DFT results

Formula	Symmetry	System	Theory	Result
Ag2TiAl	P2/m	(001) surface, slab: large	DFT-r2SCAN	energy of oxygen adsorption with the regularized-restored SCAN (r²SCAN) functional 1.65 eV
Sc3InO2	Pmmn	-	DFT-r2SCAN	mean atomic volume 18 A^3/atom
Cs₂Hg₃C₂₂	P-1	-	DFT-r2SCAN	magnetic moment per atom 0.0 Bohr magnetons per atom
ScHf₂Ti₆N₉	R-3m	-	DFT-r2SCAN	magnetic moment per atom 0.0 Bohr magnetons per atom
Na₂SrV₄O₁₂	P4/nbm	-	DFT-HSE06	calculated smallest direct gap 4.58 eV; bandgap calculated with spin–orbit coupling (SOC) 4.58 eV
Cd₃Te₂S	P3m1	-	DFT-r2SCAN	mean atomic volume 32 A^3/atom
KPt₄Si₄	I422	-	DFT-r2SCAN	magnetic moment per atom 0.0 Bohr magnetons per atom
NaMn2FeO6	C2/m	-	r2SCAN+U, with faces that a learned potential relaxed and DFT didn't	formation energy of a 5 nm nanoparticle from MLIP-relaxed slabs (no DFT relaxation) -1.769 eV atom⁻¹